{"formula": "monoclinic Sn2Si5C(010) surface", "sg": "Cm", "case": "d_slab = 5.8 Å", "xc": "r2SCAN", "mean nearest-neighbour (NN) spacing [angstrom]": 2.177, "slab thickness between the outermost nuclei [angstrom]": 5.140, "minimum nearest-neighbour distance [angstrom]": 1.771}
{"formula": "CoCu3Al6", "sg": "P3m1", "case": "(11-20) surface, 8.1 Å film", "xc": "r2SCAN", "mean nearest-neighbour (NN) spacing [angstrom]": 2.410, "slab thickness between the outermost nuclei [angstrom]": 6.395, "minimum nearest-neighbour distance [angstrom]": 2.320}
{"formula": "monoclinic CrPtNi3 intermetallic", "sg": "C2/m", "case": "(010)-oriented surface, d_slab = 5.4 Å", "xc": "r2SCAN", "mean nearest-neighbour (NN) spacing [angstrom]": 2.336, "slab thickness between the outermost nuclei [angstrom]": 3.617, "minimum nearest-neighbour distance [angstrom]": 1.766}
{"formula": "triclinic rubidium chloride (RbCl3)", "sg": "P-1", "case": "(100)-oriented surface, d_slab = 5.5 Å", "xc": "r2SCAN", "mean nearest-neighbour (NN) spacing [angstrom]": 2.538, "slab thickness between the outermost nuclei [angstrom]": 4.353, "minimum nearest-neighbour distance [angstrom]": 2.284}
{"formula": "tetragonal HfZrAg intermetallic", "sg": "P4/mmm", "case": "(110)-oriented surface, d_slab = 9.0 Å", "xc": "r2SCAN", "mean nearest-neighbour (NN) spacing [angstrom]": 2.911, "slab thickness between the outermost nuclei [angstrom]": 6.785, "minimum nearest-neighbour distance [angstrom]": 2.882}
{"formula": "tetragonal Pb3SeTe2(110) surface", "sg": "P4/nmm", "case": "d_slab = 9.6 Å", "xc": "HSE06", "mean nearest-neighbour (NN) spacing [angstrom]": 3.099, "slab thickness between the outermost nuclei [angstrom]": 6.488, "minimum nearest-neighbour distance [angstrom]": 2.947}
{"formula": "SrLaIn intermetallic", "case": "slab model of the (10-10) surface, ~10 Å thick, outermost La replaced by Nd", "xc": "PBEsol", "mean nearest-neighbour (NN) spacing [angstrom]": 3.298, "vertical distance between the top and bottom atoms [angstrom]": 8.345, "distance from a substituted site to the nearest host atom in the film [angstrom]": 3.267}
{"formula": "tetragonal TiNi4Al5 intermetallic", "sg": "P4/mmm", "case": "(110)-oriented surface, d_slab = 6.0 Å", "xc": "r2SCAN", "mean nearest-neighbour (NN) spacing [angstrom]": 2.458, "slab thickness between the outermost nuclei [angstrom]": 4.300, "minimum nearest-neighbour distance [angstrom]": 2.362}
{"formula": "trigonal Y3ScC2Se2(11-20) surface", "sg": "P3m1", "case": "d_slab = 7.3 Å", "xc": "HSE06", "mean nearest-neighbour (NN) spacing [angstrom]": 2.378, "slab thickness between the outermost nuclei [angstrom]": 6.231, "minimum nearest-neighbour distance [angstrom]": 2.098}
{"formula": "monoclinic YPt2In intermetallic", "sg": "P2_1/m", "case": "(010)-oriented surface, d_slab = 8.7 Å", "xc": "r2SCAN", "mean nearest-neighbour (NN) spacing [angstrom]": 2.772, "slab thickness between the outermost nuclei [angstrom]": 6.649, "minimum nearest-neighbour distance [angstrom]": 2.724}
{"formula": "Zr2Pt2Ga", "sg": "C2/c", "case": "(010) surface, 11.2 Å film", "xc": "r2SCAN", "mean nearest-neighbour (NN) spacing [angstrom]": 2.639, "slab thickness between the outermost nuclei [angstrom]": 9.482, "minimum nearest-neighbour distance [angstrom]": 2.529}
{"formula": "tetragonal Ba4Sr4Ca5 intermetallic", "sg": "I4/m", "case": "(100)-oriented surface, d_slab = 7.4 Å", "xc": "r2SCAN", "mean nearest-neighbour (NN) spacing [angstrom]": 3.984, "slab thickness between the outermost nuclei [angstrom]": 7.045, "minimum nearest-neighbour distance [angstrom]": 3.767}
{"formula": "LaSc5Zn4 intermetallic", "case": "slab model of the (101) surface, ~10 Å thick, indexed on the ordered crystal's axes, outermost Sc replaced by Zr", "xc": "PBEsol", "mean nearest-neighbour (NN) spacing [angstrom]": 2.850, "vertical distance between the top and bottom atoms [angstrom]": 8.964, "distance from a substituted site to the nearest host atom in the film [angstrom]": 2.812}
{"formula": "tetragonal ordered Cd0.5Hg0.5S(100) surface", "sg": "P-4m2", "case": "d_slab = 14.5 Å", "xc": "HSE06", "mean nearest-neighbour (NN) spacing [angstrom]": 2.513, "slab thickness between the outermost nuclei [angstrom]": 12.85, "minimum nearest-neighbour distance [angstrom]": 2.458}
{"formula": "monoclinic PtSeTe(010) surface", "sg": "C2/m", "case": "d_slab = 6.0 Å", "xc": "PBEsol", "mean nearest-neighbour (NN) spacing [angstrom]": 2.506, "slab thickness between the outermost nuclei [angstrom]": 3.834, "minimum nearest-neighbour distance [angstrom]": 2.406}
{"formula": "orthorhombic ordered CdS0.4Se0.6(100) surface", "sg": "Imm2", "case": "d_slab = 8.5 Å", "xc": "HSE06", "mean nearest-neighbour (NN) spacing [angstrom]": 2.541, "slab thickness between the outermost nuclei [angstrom]": 6.945, "minimum nearest-neighbour distance [angstrom]": 2.476}